* amorphous oxide of In and Zn in the atomic ratio 1:3, O atom (bonded to 1 In and 3 Zn; 2.98 Å from the defect) at interstitial H (charge -1; as a hydroxyl; nearest metals In at 2.4 Å, Zn at 2.5 Å, Zn at 2.6 Å, Zn at 2.8 Å and Zn at 2.9 Å): r²SCAN (remark: such values missed their lab check; a learned potential made the glass; it may ionize in a larger cell; metals trap two of the electrons, and in HSE06 such forms are almost never as stable as charge +1; includes a lasting rearrangement of the glass) oxygen-17 quadrupolar coupling C_Q 3.18 MHz, EFG asymmetry parameter η 0.38
* amorphous InGaZnO4 (a-InGaZnO4), O atom (bonded to 1 In, 2 Ga and 1 Zn; 2.65 Å from the defect) at an O vacancy holding one H (charge +1; as H on metal; the missing O was bonded to 3 In and 1 Zn; nearest metals Zn at 1.8 Å, In at 2.2 Å, In at 2.3 Å, In at 2.5 Å and Zn at 3.0 Å): r²SCAN (remark: such values missed their lab check; a learned potential made the glass) oxygen-17 quadrupolar coupling C_Q 1.41 MHz, EFG asymmetry parameter η 0.18
* a-InGaZnO (In:Ga:Zn = 1:3:2), O atom (bonded to 1 Ga and 2 Zn at 1.83 to 1.95 Å), no defects, quench #5: HSE06 on r2SCAN geometries (remark: such values missed their lab check; a learned potential made the glass) oxygen-17 quadrupolar coupling C_Q 5.38 MHz
* amorphous oxide of Ga and Zn in the atomic ratio 1:5, O atom (bonded to 1 Ga and 3 Zn at 1.87 to 2.06 Å) (the lower in coupling of 2 such), no defects, quench #1: r2SCAN with semicore states (remark: such values missed their lab check; a learned potential made the glass) oxygen-17 quadrupolar coupling C_Q -2.02 MHz
* amorphous oxide of In and Ga in the atomic ratio 1:5, O atom (bonded to 3 Ga; 2.23 Å from the defect) at an O vacancy holding one H (charge +1; as H on metal; the missing O was bonded to 3 Ga; nearest metals Ga at 2.0 Å, Ga at 2.2 Å, Ga at 2.7 Å, Ga at 3.0 Å and Ga at 3.3 Å): HSE06 on r2SCAN geometries (remark: such values missed their lab check; a learned potential made the glass; includes a lasting rearrangement of the glass) oxygen-17 quadrupolar coupling C_Q 5.88 MHz
* a-InGaZnO (In:Ga:Zn = 4:1:1), O atom (bonded to 2 In and 2 Zn; to 2 In, 1 Ga and 1 Zn without the defect; 2.80 Å from the defect) at an O vacancy holding one H (charge -1; as H on metal; the missing O was bonded to 2 In, 1 Ga and 1 Zn; nearest metals Zn at 1.8 Å, In at 1.8 Å, Zn at 2.5 Å, In at 2.7 Å and In at 3.5 Å): r²SCAN (remark: such values missed their lab check; a learned potential made the glass; it may ionize in a larger cell; metals trap two of the electrons, and in HSE06 such forms are almost never as stable as charge +1) oxygen-17 quadrupolar coupling C_Q 2.96 MHz, EFG asymmetry parameter η 0.76
* a-InGaZnO (In:Ga:Zn = 1:2:1), O atom (bonded to 2 In and 1 Zn; 3.15 Å from the defect) at an O vacancy (charge +2; the missing O was bonded to 3 Ga; nearest metals Ga at 2.5 Å, Ga at 2.6 Å, Ga at 2.8 Å, Zn at 3.5 Å and Ga at 3.6 Å): HSE06 on r2SCAN geometries (remark: such values missed their lab check; a learned potential made the glass; includes a lasting rearrangement of the glass) oxygen-17 quadrupolar coupling C_Q 5.58 MHz
* a-InGaZnO (In:Ga:Zn = 2:1:1), O atom (bonded to 2 Ga and 1 Zn at 1.84 to 2.01 Å), no defects, quench #6: HSE06 on r2SCAN geometries (remark: such values missed their lab check; a learned potential made the glass) oxygen-17 quadrupolar coupling C_Q 4.82 MHz
* a-InGaZnO (In:Ga:Zn = 1:1:2), O atom (bonded to 1 In, 1 Ga and 1 Zn; 2.68 Å from the defect) at an O vacancy holding one H (charge -1; as H on metal; the missing O was bonded to 1 Ga and 2 Zn; nearest metals Zn at 1.6 Å, Zn at 1.9 Å, Ga at 2.0 Å, Zn at 2.9 Å and Ga at 3.3 Å): LAK on r2SCAN geometries (remark: such values missed their lab check; a learned potential made the glass; it may ionize in a larger cell; metals trap two of the electrons, and in HSE06 such forms are almost never as stable as charge +1) oxygen-17 quadrupolar coupling C_Q 4.65 MHz
* amorphous oxide of In and Zn in the atomic ratio 1:1, O atom (bonded to 2 In and 2 Zn; 2.96 Å from the defect) at interstitial H (charge -1; as a hydroxyl; nearest metals Zn at 2.2 Å, Zn at 2.4 Å, In at 2.6 Å, In at 2.6 Å and In at 2.7 Å): r²SCAN (remark: such values missed their lab check; a learned potential made the glass; metals trap two of the electrons, and in HSE06 such forms are almost never as stable as charge +1; includes a lasting rearrangement of the glass) oxygen-17 quadrupolar coupling C_Q 2.33 MHz, EFG asymmetry parameter η 0.55
* a-InGaZnO (In:Ga:Zn = 5:1:3), O atom (bonded to 2 In, 1 Ga and 1 Zn; 3.37 Å from the defect) at interstitial H (charge +1; as a hydroxyl; nearest metals In at 2.3 Å, In at 2.5 Å, In at 2.6 Å, Ga at 2.6 Å and In at 3.2 Å): LAK on r2SCAN geometries (remark: such values missed their lab check; a learned potential made the glass) oxygen-17 quadrupolar coupling C_Q 3.86 MHz
* a-InGaZnO (In:Ga:Zn = 2:3:1), O atom (bonded to 1 In, 1 Ga and 1 Zn; to 1 In, 1 Ga and 2 Zn without the defect; 2.38 Å from the defect) at interstitial H (charge -1; as H on metal; nearest metals Ga at 1.5 Å, Ga at 1.9 Å, Ga at 3.1 Å, Ga at 3.6 Å and In at 3.8 Å): HSE06 on r2SCAN geometries (remark: such values missed their lab check; a learned potential made the glass; usually not the lowest form at this charge; includes a lasting rearrangement of the glass) oxygen-17 quadrupolar coupling C_Q 6.22 MHz